First-principles data

formula  system  functional  remark  ΔG at 25 °C from the lower to the upper of the two points defining the ωB97M-V barrier [kJ mol⁻¹]
reaction Si(NH$_2$)$_3$-SiH$_3$ + HF$_2$⁻ in water that cleaves the Si-Si bond (cluster model of Si-rich nitride)  3 extra explicit H2O, [etchant] = 1 M, associative pathway  B3LYP-D4/C-PCM  this method missed its lab check; probably overstates the barrier, as another protonated group would leave first; a lower path may exist  70.2